We ran HSE06 on r²SCAN+rVV10 geometries on magnesium-doped ZrO2 in the polar Pca2_1 phase, Mg on 3.12% of cation sites with compensating V_O on 1.56% of O sites (biaxially strained (+2%) (001) film, single Zr31MgO63 SQS, coherent polarization reversal, O-crossing path through Pbcm (cation planes traversed)) (remark: not checked against measurements) and found that its energy barrier to polarisation reversal, ΔE_b is 172.9 meV per formula unit.